At the DFT-PBEsol level, Ba substituting for Sr in SrCuCrAs2 (space group I-4m2) (1 in 5) shows a substitution energy of -0.10 eV.
At the DFT-r2SCAN level, Pb substituting for In in YSc3In2N6 (space group P-3m1) (1 in 8) shows a substitution energy of 2.89 eV.
At the MACE-MPA-0 (machine-learned potential) level, Cd substituting for Ag in Sr2Ir3AgSn4 (space group P-4m2) (1 in 4) shows a substitution energy of 0.31 eV.
According to r2SCAN+SOC, a tungsten-for-titanium substitution (WTi) (site 3 of 4) in Ti5Nb3CN7 (space group No. 8) (substituted fraction x = 1/10) has a substitution energy of 3.64 eV.